Computed values

According to r2SCAN+rVV10, GaN(0001), with NH2 on three in four of the top Ga atoms and NH3 on the rest, after adsorbing 3.8 HF per nm² (1.05 nm² cell) (remark: from a provisional projection; the polar slab has an unscreened field) has a ⟨ICOHP⟩ of F–Ga bonds, added F bound to 1 Ga of -6.26 eV and a mean fluorine–gallium bond order (ICOBI) for added fluorine bound to 1 Ga of 0.55.